With r²SCAN, we obtain for tetragonal ScCu2 intermetallic (I4/mmm) a density ρ of 6.42 g/cc, a decomposition energy ΔEd (compound minus competing phases) of -5 meV/atom, a cohesion energy of 4.18 eV/atom and a DOS(EF) of 0.36 per eV per atom. Calculations on trigonal barium gallium tin hydride BaGaSnH (P3m1) with r²SCAN+rVV10 yield a density ρ of 5.70 g/cc, a decomposition energy ΔEd (compound minus competing phases) of -16 meV/atom and a cohesion energy of 3.41 eV/atom.